When gaseous HfF3 (name: hafnium trifluoride) is calculated with binary-encounter-Bethe (BEB) theory on G0W0 levels//ωB97X-D3(BJ) (remark: not checked against measurements), the electron-impact TICS at 70 eV is 7.32 Å², the electron-impact TICS at 100 eV is 7.66 Å², the electron-impact TICS at 200 eV is 6.82 Å², the electron-impact TICS at 500 eV is 4.43 Å² and the electron-impact TICS at 1000 eV is 2.80 Å².
We ran binary-encounter-Bethe (BEB) theory on G0W0 levels//ωB97X-D3(BJ) on gaseous VH2 (name: vanadium dihydride) (remark: not checked against measurements) and found that its electron-impact TICS at 70 eV is 5.83 Å², its electron-impact TICS at 100 eV is 5.59 Å², its electron-impact TICS at 200 eV is 4.48 Å², its electron-impact TICS at 500 eV is 2.70 Å² and its electron-impact TICS at 1000 eV is 1.66 Å².
When gaseous SnMe2F (name: fluorodimethyltin) is calculated with binary-encounter-Bethe (BEB) theory on G0W0 levels//ωB97X-D3(BJ) (remark: not checked against measurements), the electron-impact TICS at 70 eV is 11.5 Å², the electron-impact TICS at 100 eV is 11.1 Å², the electron-impact TICS at 200 eV is 8.84 Å², the electron-impact TICS at 500 eV is 5.20 Å² and the electron-impact TICS at 1000 eV is 3.16 Å².
We ran binary-encounter-Bethe (BEB) theory on G0W0 levels//ωB97X-D3(BJ) on gaseous EtCp (name: ethylcyclopentadienyl radical) (remark: not checked against measurements) and found that its electron-impact TICS at 70 eV is 18.0 Å², its electron-impact TICS at 100 eV is 17.3 Å², its electron-impact TICS at 200 eV is 13.6 Å², its electron-impact TICS at 500 eV is 7.88 Å² and its electron-impact TICS at 1000 eV is 4.76 Å².
We ran binary-encounter-Bethe (BEB) theory on G0W0 levels//ωB97X-D3(BJ) on gaseous BCl2(NEtMe) (name: dichloro(ethylmethylamino)borane) (remark: not checked against measurements) and found that its electron-impact TICS at 70 eV is 19.4 Å², its electron-impact TICS at 100 eV is 18.8 Å², its electron-impact TICS at 200 eV is 14.7 Å², its electron-impact TICS at 500 eV is 8.53 Å² and its electron-impact TICS at 1000 eV is 5.14 Å².
When gaseous ZrCl3(NiPr2) (name: trichloro(diisopropylamido)zirconium) is calculated with binary-encounter-Bethe (BEB) theory on Hartree-Fock orbitals with an ωB97M-V threshold (remark: not checked against measurements), the electron-impact TICS at 70 eV is 29.5 Å², the electron-impact TICS at 100 eV is 28.8 Å², the electron-impact TICS at 200 eV is 22.9 Å², the electron-impact TICS at 500 eV is 13.4 Å² and the electron-impact TICS at 1000 eV is 8.11 Å².
When gaseous PO(OMe)2 (name: dimethoxooxophosphorus) is calculated with binary-encounter-Bethe (BEB) theory on G0W0 levels//ωB97X-D3(BJ) (remark: not checked against measurements), the electron-impact TICS at 70 eV is 13.5 Å², the electron-impact TICS at 100 eV is 13.5 Å², the electron-impact TICS at 200 eV is 11.2 Å², the electron-impact TICS at 500 eV is 6.80 Å² and the electron-impact TICS at 1000 eV is 4.17 Å².